First-principles data

formula, case, functional, Bader charge of Cs [e], Hirshfeld moment of Cs [μB], net spin moment [μB], shortest Cs-Te distance [Å], shortest Cs-Mo distance [Å]
single Cs atom on suspended single-layer 1H-MoTe2 with one V_Te in the top face, "adatom arriving from the upper side, at its relaxed position", r²SCAN+rVV10, 0.83, 0.01, 1, 3.90, 4.20